DFT results

| Crystal | Space group | Theory | Average distance from Na to its 6 nearest neighbors [Å] |
|---|---|---|---|
| Na2LaScTe4 | P2/m | r2SCAN meta-GGA | 3.265 |